- germanium disulphide (GeS2) (space group I-42d), Re_Ge defect, 1-in-10 replacement: DFT-HSE06 calculated gap between the highest occupied and lowest unoccupied levels 1.597 eV, M_tot per cell 1 μB, maximum atom-resolved spin moment 0.692 μB
- In7GaP6Sb2 (space group Cm), Ge_In defect (site 4 of 5), 1-in-14 replacement: DFT (LDA) calculated gap between the highest occupied and lowest unoccupied levels 0.000 eV
- In2Ga4As5Sb (space group C2), neutral As_i defect, periodic cell with 24 atoms: SOGGA calculated gap between the highest occupied and lowest unoccupied levels 0.000 eV
- Ba3SnO (space group Imma), P_O defect, P doping level: 25%: DFT-r2SCAN calculated gap between the highest occupied and lowest unoccupied levels 0.000 eV
- In2AlN3 (space group R3), neutral V_Al defect (site 1 of 2), periodic cell with 24 atoms: DFT-PBEsol calculated gap between the highest occupied and lowest unoccupied levels 0.000 eV
- Tl2PdClBr3 (space group Amm2), neutral Br vacancy (site 2 of 2), 28-atom cell: DFT-HSE06 calculated gap between the highest occupied and lowest unoccupied levels 1.637 eV, M_tot per cell 1 μB, maximum atom-resolved spin moment 0.670 μB
- Ag3SiF7 (space group Cm): DD-RSH-CAM calculated gap between the highest occupied and lowest unoccupied levels 5.621 eV
- lithium hexafluoroniobate (LiNbF6) (space group R-3), O_F defect, O doping level: 4.17%: PBE0@PBE calculated gap between the highest occupied and lowest unoccupied levels 4.312 eV, M_tot per cell 1 μB, maximum atom-resolved spin moment 0.515 μB
- SrAl2As2 (space group R-3m), Zn substituting for Al, 1 in 14: DFT (LDA) calculated gap between the highest occupied and lowest unoccupied levels 0.000 eV
- Ga3PAsSb (space group P-4m2), neutral P_i defect, periodic cell with 24 atoms: DFT-PBEsol calculated gap between the highest occupied and lowest unoccupied levels 0.000 eV
- SnGeSi2O8 (space group P-4), N_O defect (next to 1 Si), 1-in-16 replacement: DSH calculated gap between the highest occupied and lowest unoccupied levels 6.329 eV, M_tot per cell 1 μB, maximum atom-resolved spin moment 0.667 μB
- Ba3SrFe2O9 (space group P-3m1), neutral O vacancy (6-fold site), 45-atom cell: DFT-PBEsol (remark: not the ground state) calculated gap between the highest occupied and lowest unoccupied levels 0.000 eV
- Si2GeSn (space group P2/m), Sb substituting for Si (next to 1 Ge and 3 Si), 1 in 16: SOGGA calculated gap between the highest occupied and lowest unoccupied levels 0.000 eV
- chalcostibite copper antimony disulphide, vanadium substituting for antimony, 1-in-8 replacement: DFT-HSE06 calculated gap between the highest occupied and lowest unoccupied levels 1.139 eV, M_tot per cell 2 μB, maximum atom-resolved spin moment 1.980 μB
- K2MgH4Cr2O10 (space group P-1), Cl_O defect (site 2 of 5), 1-in-20 replacement: AM05 calculated gap between the highest occupied and lowest unoccupied levels 0.195 eV
- Ge6SSeTe4 (space group P1), neutral V_Te defect (site 1 of 4), periodic cell with 24 atoms: DFT-PBEsol calculated gap between the highest occupied and lowest unoccupied levels 0.000 eV
- Ba4SiGe (space group R-3m), neutral V_Ba defect (next to 1 Ge and 3 Si), periodic cell with 24 atoms: DFT-PBEsol (remark: doubtful: the moment doesn't fit the electron count, so bands are partly filled on this k-mesh) calculated gap between the highest occupied and lowest unoccupied levels 0.000 eV
- InHS (space group P-1), neutral V_In defect, periodic cell with 24 atoms: HSE06+D3(BJ) calculated gap between the highest occupied and lowest unoccupied levels 0.000 eV
- MgSn2O3 (space group Pmmn), neutral V_Sn defect, periodic cell with 24 atoms: HSE06+D3(BJ) (remark: doubtful) calculated gap between the highest occupied and lowest unoccupied levels 0.099 eV
- Sr2PtNiO6 (space group R-3), Pd_Ni defect, 1-in-4 replacement: DFT-r2SCAN calculated gap between the highest occupied and lowest unoccupied levels 0.093 eV
- trigermanium tetranitride (Ge3N4) (space group P31c), vanadium substituting for germanium (site 2 of 2), 1-in-12 replacement: B3PW91 calculated gap between the highest occupied and lowest unoccupied levels 2.456 eV, M_tot per cell 1 μB, maximum atom-resolved spin moment 0.953 μB
- diamond-cubic germanium (space group Fd-3m), Ag_Ge defect, 1-in-32 replacement: DFT-r2SCAN calculated gap between the highest occupied and lowest unoccupied levels 0.000 eV
- BaTiNiP2 (space group I-4m2), neutral Ti_Ni defect, periodic cell with 25 atoms: DFT-PBEsol calculated gap between the highest occupied and lowest unoccupied levels 0.000 eV
- Mg3Cd3S4Te2 (space group P3m1), As_Te defect (next to 3 Cd and 1 Mg), 1-in-8 replacement: B3LYP calculated gap between the highest occupied and lowest unoccupied levels 0.000 eV